With r2SCAN+rVV10, we obtain for perovskite-type PbTiO3 ((001) film at +3% biaxial strain, space group Pmc21) (remark: not checked against measurements; functionals give different space groups) a mean bond length of Pb of 2.656 Å, a shortest bond of Pb of 2.403 Å, an effective coordination number of Pb of 8.1, a largest displacement of Pb from its ideal site of 0.48 Å, a mean bond length of Ti of 1.899 Å and a shortest bond of Ti of 1.813 Å.